Calculated properties

Compound & Space group & Case & Functional & Remark & Result \\
\hline
WSi$_2$ & I4/mmm, tetragonal & freestanding 0.8-nm-diameter nanowire oriented along the [100] direction, 12 atoms per repeat, as W4Si8 & r²SCAN & - & fractional coordination loss 1 − ⟨Z⟩/Z$_{bulk}$ of the ideal cut (neighbors within 3.13 Å) 35 %; fraction of undercoordinated atoms in the ideal bulk-cut structure 83 % \\
glassy In$_2$O$_3$ & - & O atom (of a hydroxyl; neighbours In at 2.09 Å (which has 5 O), In at 2.40 Å (4 O), In at 2.49 Å (6 O); H at 0.982 Å; 0.98 Å from the defect) at interstitial H (charge -1; as a hydroxyl; nearest metals In at 2.7 Å, In at 2.8 Å, In at 2.9 Å, In at 3.0 Å and In at 3.1 Å) & r2SCAN ΔSCF & a learned potential made the glass; it may ionize in a larger cell; metals trap two of the electrons, and in HSE06 such forms are almost never as stable as charge +1; without the cell's charged background, about 0.2 eV higher per unit of positive charge & ΔBE(O 1s) relative to the O mean in the defect-free film 0.94 eV \\